DFT results

* monoclinic N6Y5Zr in C2/m, (010) surface plane, 5.1 Å slab: r2SCAN electronic density of states near the Fermi level (within about 0.2 eV) 0.246 states/eV per atom
* Mg3Cd3Se2Te4 in P3m1, Zn substituting for Mg (site 2 of 3), 1 in 9: MN12-SX calculated maximum gap around the Fermi energy 1.757 eV, calculated HOMO-LUMO gap 1.757 eV
* monoclinic HfS3 in P2_1/m, substitutional bismuth impurity at the sulfur site (site 3 of 3), 1 of 24 replaced: PBEsol (remark: doubtful: the moment doesn't fit the electron count, so bands are partly filled on this k-mesh) net spin magnetic moment per cell 0.556 μB, maximum local spin moment 0.216 μB
* MnCo2Al in Fm-3m, (110) surface, 4.0 Å film: PBEsol (remark: doubtful) net magnetic moment μ 0.9 μ_B/atom
* cubic MoTaW2 in F-43m: r2SCAN+D3(BJ)+SOC electronic density of states near the Fermi level (within about 0.4 eV) 0.417 states/eV per atom
* GaAlAs2 in Cm, neutral As-on-Ga antisite, 40-atom cell: optB86b-vdW electronic density of states near the Fermi level (within about 0.4 eV) 0.372 states/eV per atom
* rhombohedral C5Hf4Ta in R-3m, neutral carbon vacancy (site 1 of 3), supercell size: 30 atoms: OFR2 electronic density of states near the Fermi level (within about 0.4 eV) 0.223 states/eV per atom
* cubic AlCrFeHf in F-43m, substitutional osmium impurity at the iron site, 1 of 8 replaced: r2SCAN (remark: doubtful) net spin magnetic moment per cell 24 μB, maximum local spin moment 3.342 μB